Simulation summary

TASK run on chalcopyrite ZnSnP2 in I-42d, Nb substituting for Sn, 1 in 8 finished: total magnetic moment per cell = 1 μ_B, maximum local spin moment = 0.742 μ_B
r2SCAN+D4+SOC run on BaGa in I4/mmm finished: average DOS within approximately ±0.2 eV of the Fermi level = 0.814 states/eV per atom
AM05 run on TaRhNi2 in Amm2, no. 38, neutral Ni-site vacancy (site 1 of 3), 32 atoms/cell finished: average DOS within approximately ±0.4 eV of the Fermi level = 0.513 states/eV per atom
GW (G0W0@r2SCAN) run on Al5P3As2 in C2, no. 5 finished: calculated largest energy gap near the Fermi level = 2.172 eV, calculated ε(lowest unoccupied) − ε(highest occupied) = 2.172 eV